Calculated properties

Within PBEsol + Landauer transport, an O atom in an interstitial site of the asymmetric 22° (10 -9 -1 7)/(5 -11 6 7) GB in hcp Ru (stability rank 100 (of 136 sites, from the most stable down) by ML interatomic potential, 0.84 solute atoms per nm² of area) (remark: the same calculation in r2SCAN missed its lab check on pure metals' clean boundaries) is found to have a solute contribution to the specific grain boundary resistance of 0.039 fΩ m², a resistance-area product of 0.706 fΩ m², an average electron reflection coefficient, incident from the (10 -9 -1 7) grain of 52.2 %, an average electron reflection coefficient, incident from the (5 -11 6 7) grain of 53.3 % and an area-normalised Landauer conductance, G/A of 0.7469 ×10¹⁵ S/m².

Within r2SCAN + Landauer transport, Ni_Al at the 35.4° Σ27 (1 -4 1)/(-11 -4 5) asymmetric GB in NiAl (CsCl structure) (areal antisite concentration of 3.83 nm⁻², lowest-energy geometry obtained) (remark: this method missed its lab check on pure metals' clean boundaries; includes any change in the boundary's own structure) is found to have a solute contribution to the specific grain boundary resistance of 0.143 fΩ m².

Sc at the Σ11 (113)[1-10] symmetric tilt grain boundary in fcc Cu (taking the place of copper atoms, 1.18 solute atoms per square nanometre) was studied in PBEsol + Landauer transport (remark: the same calculation in r2SCAN missed its lab check on pure metals' clean boundaries; may not be converged), where its solute contribution to the specific grain boundary resistance equals 0.0975 fΩ m², its resistance-area product equals 0.163 fΩ m², its 1 − T̄ (T̄ = mean electron transmission probability) equals 15.6 % and its area-normalised Landauer conductance, G/A equals 0.9594 ×10¹⁵ S/m².

Within PBEsol + Landauer transport, C at the Σ5 (310)[001] symmetric tilt grain boundary in bcc Mo (interstitial, 6.37 solute atoms per nm²) (remark: the same calculation in r2SCAN missed its lab check on pure metals' clean boundaries; the solute changed the boundary's structure) is found to have a solute contribution to the specific grain boundary resistance of 0.949 fΩ m², a resistance-area product of 1.59 fΩ m², a 1 − T̄ (T̄ = mean electron transmission probability) of 66.7 % and an area-normalised Landauer conductance, G/A of 0.4208 ×10¹⁵ S/m².

RuAl (CsCl structure) Σ3 (112)[1-10] STGB containing Ta substituted for Al (2.29 at/nm² of solute) was studied in PBEsol + Landauer transport (remark: the same calculation in r2SCAN missed its lab check on pure metals' clean boundaries; may not be converged), where its solute contribution to the specific grain boundary resistance equals 0.086 fΩ m², its resistance-area product equals 0.708 fΩ m², its 1 − T̄ (T̄ = mean electron transmission probability) equals 49.2 % and its area-normalised Landauer conductance, G/A equals 0.6945 ×10¹⁵ S/m².

Within PBEsol + Landauer transport, Al at the (221)[1-10] Σ9 STGB of fcc Rh (taking the place of rhodium atoms, 2.31 solute atoms per square nanometre) (remark: the same calculation in r2SCAN missed its lab check on pure metals' clean boundaries; may not be converged) is found to have a solute contribution to the specific grain boundary resistance of 0.124 fΩ m², a resistance-area product of 0.531 fΩ m², a 1 − T̄ (T̄ = mean electron transmission probability) of 54.4 % and an area-normalised Landauer conductance, G/A of 1.024 ×10¹⁵ S/m².

Zn at the Σ11 (113)[1-10] symmetric tilt grain boundary in fcc Ir (taking the place of iridium atoms, 1.17 solute atoms per square nanometre) was studied in PBEsol + Landauer transport (remark: the same calculation in r2SCAN missed its lab check on pure metals' clean boundaries; may not be converged), where its solute contribution to the specific grain boundary resistance equals 0.073 fΩ m², its resistance-area product equals 0.351 fΩ m², its 1 − T̄ (T̄ = mean electron transmission probability) equals 41.9 % and its area-normalised Landauer conductance, G/A equals 1.192 ×10¹⁵ S/m².

the θ-CuAl2 (101)[010] symmetric tilt grain boundary with Ti replacing Al (4.34 at/nm² of solute) was studied in r2SCAN + Landauer transport (remark: this method missed its lab check on pure metals' clean boundaries; a lower structure of the clean boundary exists; may not be converged), where its solute contribution to the specific grain boundary resistance equals 0.657 fΩ m², its resistance-area product equals 1.33 fΩ m², its 1 − T̄ (T̄ = mean electron transmission probability) equals 56.5 % and its area-normalised Landauer conductance, G/A equals 0.4259 ×10¹⁵ S/m².

Si substituting for Ni at the (110) twin boundary in MnP-type NiSi (1.47 solute atoms per nm²) was studied in LAK + Landauer transport (remark: the same calculation in r2SCAN missed its lab check on pure metals' clean boundaries; may not be converged), where its solute contribution to the specific grain boundary resistance equals 0.050 fΩ m², its resistance-area product equals 1.24 fΩ m², its 1 − T̄ (T̄ = mean electron transmission probability) equals 42.6 % and its area-normalised Landauer conductance, G/A equals 0.3438 ×10¹⁵ S/m².

the C54 TiSi2 (113) twin boundary with interstitial carbon (2.79 solute atoms per nm², with a the shortest axis and c the longest) was studied in r2SCAN + Landauer transport (remark: this method missed its lab check on pure metals' clean boundaries; may not be converged), where its solute contribution to the specific grain boundary resistance equals 0.28 fΩ m², its resistance-area product equals 1.95 fΩ m², its 1 − T̄ (T̄ = mean electron transmission probability) equals 54.0 % and its area-normalised Landauer conductance, G/A equals 0.2765 ×10¹⁵ S/m².